Computed values

Formula, Space group, Functional, Result
antiperovskite MgCo₃C, -, r2SCAN + SOC, "orbital moments (spins along c, Co) 0.027 μB"
Ba2FeRuO6, Fm-3m, r2SCAN + SOC, "orbital moments (spins along [1 1 −1], Fe) 0.023 μB; orbital moments (spins along [1 1 −1], Ru) -0.012 μB; orbital moments (spins along [1 −1 0], Fe) 0.022 μB; orbital moments (spins along [1 −1 0], Ru) -0.013 μB"
BaCrTeO₆, C2, r2SCAN + SOC, "orbital moments (spins along [0.36 0.07 1], Cr) -0.031 μB; orbital moments (spins along [−0.06 1 −0.14], Cr) -0.029 μB"
V6WRu5, Cmmm, r2SCAN + SOC, "orbital moments (spins along a, W) -0.007 μB; orbital moments (spins along b, W) -0.007 μB"
MnAu₂, I4/mmm, r2SCAN + SOC, "orbital moments (spins along a, Mn) -0.012 μB"
MnScInTe₃, Cmcm, r2SCAN + SOC, "orbital moments (spins along [−0.93 1 0], Mn) 0.045 μB; orbital moments (spins along [1 0.07 0], Mn) 0.042 μB"
Mg₂CrPd₉, P4/mmm, r2SCAN + SOC, "orbital moments (spins along c, Cr) 0.007 μB; orbital moments (spins along a, Cr) 0.011 μB"
ZrFe, Pm3̄m, r2SCAN + SOC, "orbital moments (spins along a, Fe) 0.025 μB"
CoNi₂CuN, P4/mmm, r2SCAN + SOC, "orbital moments (spins along a, Co) 0.037 μB"
AgCr₂S₄, P2/m, r2SCAN + SOC, "orbital moments (spins along [1 0 −0.39], Ag) 0.011 μB"
TiFe₆Ga, P4/mmm, r2SCAN + SOC, "orbital moments (spins along c, Ti) -0.016 μB; orbital moments (spins along c, Ga) -0.002 μB; orbital moments (spins along a, Ti) -0.023 μB; orbital moments (spins along a, Ga) -0.001 μB"
NiPd2Cu, P4/mmm, r2SCAN + SOC, "orbital moments (spins along c, Pd) 0.023 μB; orbital moments (spins along a, Pd) 0.024 μB"
K3Ba2RuO6, C2/m, r2SCAN + SOC, "orbital moments (spins along [0.32 0 1], Ru) -0.019 μB; orbital moments (spins along b, Ru) -0.019 μB"
CoRh₂Ir, I4/mmm, r2SCAN + SOC, "orbital moments (spins along [014], Co) 0.068 μB; orbital moments (spins along [014], Rh) 0.006 μB"
FeRu₄Al₅, P4/mmm, r2SCAN + SOC, "orbital moments (spins along a, Fe) 0.056 μB"
NaGdS₂ (sodium gadolinium sulfide), R3̄m, r2SCAN + SOC, "orbital moments (spins along c, Gd) 0.018 μB; orbital moments (spins along a, Gd) 0.017 μB"